As measured, Sb2Se1.5Te1.5 (alloy) has an optical gap of 0.09 eV (optical properties). Within HSE06@PBE, Sb4Se3Te3 (P-1, triclinic) (remark: doubtful: the step to a band edge, which was taken from another method's bands, may not hold here) is found to have a calculated band gap of 0.00 eV.
Within HSE06+D3(BJ), a fluorine-for-oxygen substitution (F_O) in HAlO2 (Pa-3, cubic) (on 1 of 16 sublattice sites) is found to have a calculated largest energy gap near the Fermi level of 4.541 eV, a calculated electronic gap between occupied and empty levels of 1.228 eV, a net μ_spin per cell of 1 μ_B and a maximum atom-resolved spin moment of 0.118 μ_B.
PtCoCu4Ni2 (P4/mmm, tetragonal) was studied in DFT (PBE), where its calculated band gap equals 0.00 eV.
Within PET-OMat-S (machine-learned potential), Al2In2P2AsSb (Pmm2) is found to have a cell volume per atom of 26.3 Å^3/atom.
Within DFT (PBEsol), HfWFe2 (P4/mmm, tetragonal) is found to have a lattice parameter a of 3.002 angstrom, a lattice parameter c of 6.227 angstrom, a crystallographic density Dx of 14.03 g/cm³, a nearest-neighbor distance averaged over all atoms of 2.595 angstrom and a closest atom–atom distance of 2.555 angstrom.
A sheet of BN (P-6m2) (2 layers) was studied in rev-vdW-DF2, where its orientationally averaged effective hole mass (harmonic average) equals 1.309 m_e.
A nitrogen-for-oxygen substitution (N_O) (5-fold site) in Sr2HfRuO6 (C2/m, monoclinic) (16.7% N-doped) was studied in DFT (r2SCAN), where its density of electronic states g(E) within roughly 0.4 eV on either side of the Fermi level equals 0.154 states/eV per atom, its near-EF spin polarization equals 57.48 %, its net μ_spin per cell equals 2.916 μ_B and its maximum atom-resolved spin moment equals 1.724 μ_B.
An aluminum-for-magnesium substitution (Al_Mg) in akimotoite (MgSiO3) (on 1 of 8 sublattice sites) was studied in DFT (PBEsol), where its substitutional energy equals 3.89 eV.